Calculated properties

[PBE0-D3(BJ)] gas-phase reaction BMe3(PH3) → BMe3 + PH3: reactant B-P distance to the leaving group = 2.006 angstrom, total Wiberg-Mayer bond order to the leaving ligand = 0.79, inverse compliance constant of the breaking bond = 85 N/m, net Bader charge on the leaving group in the reactant = 0.11 e, vertical electronic dissociation energy (unrelaxed fragments) = 96 kJ/mol